DFT results

V2N (space group P-31m), C at a vacancy trap on the N sublattice, lowest in energy of the symmetry-distinct N sites, C–V coordination number 6 by r2SCAN -> lowest of the three local vibrational mode energies of C (host atoms fixed) 82 meV, C LVM energy (middle of 3 modes, fixed host) 86 meV, highest vibrational mode energy ħω of C (host atoms fixed) 86 meV
Os (space group P63/mmc), C–vacancy complex, C coordinated by 5 Os by r2SCAN -> lowest of the three local vibrational mode energies of C (host atoms fixed) 43 meV, C LVM energy (middle of 3 modes, fixed host) 81 meV, highest vibrational mode energy ħω of C (host atoms fixed) 90 meV